crystal & symmetry & system & theory & maximum power factor divided by relaxation time at 300 K with a Seebeck coefficient magnitude of at least 100 μV/K [×10¹⁰ W/(m K² s)] \\
\hline
MgCaSrAsP & #36 & holes in the valence band & r2SCAN+SOC & 4.8 \\